DFT results

When Ga<sub>8</sub>PdSc<sub>2</sub> (P4/mmm) is calculated with r2SCAN, the mass density is 6.67 g/cm3, the E<sub>compound</sub> − E<sub>competing</sub> phases is 2 meV/atom, the E<sub>coh</sub> is 3.67 eV atom⁻¹ and the N(E<sub>F</sub>) is 0.30 per eV per atom.
When ordered Ge<sub>0.5</sub>Si<sub>0.5</sub>As (Pm) is calculated with r2SCAN, the mass density is 2.37 g/cm3, the E<sub>compound</sub> − E<sub>competing</sub> phases is 32 meV/atom and the E<sub>coh</sub> is 3.62 eV atom⁻¹.
When CuGdLaO<sub>6</sub>Ti (P1) is calculated with r²SCAN+U, the mass density is 6.93 g/cm3 and the E<sub>compound</sub> − E<sub>competing</sub> phases is 33 meV/atom.
We ran r²SCAN+rVV10 on ZnGa6Hf8N8S2Br4 (P-3) and found that its mass density is 7.91 g/cm3, its E<sub>coh</sub> is 5.71 eV atom⁻¹ and its N(E<sub>F</sub>) is 0.12 per eV per atom.
When monoclinic O<sub>2</sub>W (P2<sub>1</sub>/c) is calculated with r²SCAN+U, the mass density is 10.46 g/cm3 and the E<sub>compound</sub> − E<sub>competing</sub> phases is 54 meV/atom. Experiment gives it a density of 10.8 g/cm³.
We ran r²SCAN+rVV10 on Ge<sub>4</sub>Re<sub>3</sub>Te<sub>3</sub> (Im-3m) and found that its mass density is 10.77 g/cm3, its E<sub>compound</sub> − E<sub>competing</sub> phases is 173 meV/atom and its E<sub>coh</sub> is 4.61 eV atom⁻¹.
When LiYMgWN4 (Pc) is calculated with r2SCAN, the mass density is 5.42 g/cm3 and the E<sub>coh</sub> is 5.49 eV atom⁻¹.
When Pd5Au2In2 (Cmcm) is calculated with r2SCAN, the mass density is 12.95 g/cm3, the E<sub>compound</sub> − E<sub>competing</sub> phases is 22 meV/atom, the E<sub>coh</sub> is 4.00 eV atom⁻¹ and the N(E<sub>F</sub>) is 0.28 per eV per atom.
When B<sub>2</sub>HfLuOs (P4/mbm) is calculated with r2SCAN, the mass density is 13.97 g/cm3, the E<sub>compound</sub> − E<sub>competing</sub> phases is 91 meV/atom, the E<sub>coh</sub> is 6.94 eV atom⁻¹ and the N(E<sub>F</sub>) is 0.15 per eV per atom.
When BaGe2Te5 (Fd-3m) is calculated with r²SCAN+rVV10, the mass density is 5.12 g/cm3, the E<sub>compound</sub> − E<sub>competing</sub> phases is 79 meV/atom and the E<sub>coh</sub> is 3.37 eV atom⁻¹.
We ran r²SCAN+rVV10 on CsPrZnSeS2 (Pnma) and found that its mass density is 4.40 g/cm3.
We ran PBEsol on ThBeB3 (P4/mbm) and found that its mass density is 7.73 g/cm3, its E<sub>compound</sub> − E<sub>competing</sub> phases is 64 meV/atom and its N(E<sub>F</sub>) is 0.19 per eV per atom.
We ran r²SCAN+rVV10 on CsIn<sub>3</sub>S<sub>5</sub> (P2<sub>1</sub>/c) and found that its mass density is 3.90 g/cm3, its E<sub>compound</sub> − E<sub>competing</sub> phases is 58 meV/atom and its E<sub>coh</sub> is 3.61 eV atom⁻¹.
When BaO<sub>3</sub>Si (P-1) is calculated with r2SCAN, the mass density is 4.37 g/cm3, the E<sub>compound</sub> − E<sub>competing</sub> phases is 28 meV/atom and the E<sub>coh</sub> is 6.26 eV atom⁻¹. Experiment gives BaO3Si (P212121) a density of 4.4 g/cm³ (given as specific gravity).
We ran r2SCAN on O<sub>4</sub>Sc<sub>2</sub>Sn (Pnma) and found that its mass density is 5.04 g/cm3, its E<sub>compound</sub> − E<sub>competing</sub> phases is 168 meV/atom and its E<sub>coh</sub> is 6.23 eV atom⁻¹.
When AlCsSSe (P2<sub>1</sub>/c) is calculated with r2SCAN, the mass density is 3.39 g/cm3, the E<sub>compound</sub> − E<sub>competing</sub> phases is 3 meV/atom and the E<sub>coh</sub> is 3.91 eV atom⁻¹.
We ran r²SCAN+rVV10 on Cd<sub>2</sub>CsMgRbTe<sub>4</sub> (Pbam) and found that its mass density is 4.91 g/cm3, its E<sub>compound</sub> − E<sub>competing</sub> phases is 2 meV/atom and its E<sub>coh</sub> is 2.75 eV atom⁻¹.
We ran r2SCAN on Bi<sub>2</sub>F<sub>4</sub>Te (R-3m) and found that its mass density is 8.71 g/cm3, its E<sub>compound</sub> − E<sub>competing</sub> phases is 136 meV/atom and its E<sub>coh</sub> is 3.40 eV atom⁻¹.
When Hf3AlN (Cmcm) is calculated with r2SCAN, the mass density is 11.52 g/cm3, the E<sub>compound</sub> − E<sub>competing</sub> phases is -35 meV/atom, the E<sub>coh</sub> is 6.55 eV atom⁻¹ and the N(E<sub>F</sub>) is 0.46 per eV per atom. Experiment gives Hf3AlN (phase not stated) a density of 11.2 g/cm³ (ceramic).
We ran r2SCAN on InS (C2/m) and found that its mass density is 4.44 g/cm3, its E<sub>compound</sub> − E<sub>competing</sub> phases is 45 meV/atom and its E<sub>coh</sub> is 3.34 eV atom⁻¹. When InS (Pnnm) is measured, the density is 5.18 g/cm³.
When C14 ScMn2 (P63/mmc) (no spin) is calculated with r2SCAN, the mass density is 6.29 g/cm3, the E<sub>coh</sub> is 3.29 eV atom⁻¹ and the N(E<sub>F</sub>) is 1.056 per eV per atom.
We ran rev-vdW-DF2 on B<sub>4</sub>BeNa (Cmcm) and found that its mass density is 2.20 g/cm3, its E<sub>compound</sub> − E<sub>competing</sub> phases is 187 meV/atom and its N(E<sub>F</sub>) is 0.18 per eV per atom.
We ran r²SCAN+rVV10 on Al<sub>2</sub>As<sub>4</sub>HgSi (P-42m) and found that its mass density is 5.21 g/cm3, its E<sub>compound</sub> − E<sub>competing</sub> phases is 79 meV/atom and its E<sub>coh</sub> is 3.43 eV atom⁻¹.
We ran r²SCAN+rVV10 on BeCaSi<sub>2</sub> (Cmcm) (NM calculation) and found that its mass density is 2.60 g/cm3, its E<sub>coh</sub> is 4.23 eV atom⁻¹ and its N(E<sub>F</sub>) is 0.196 per eV per atom.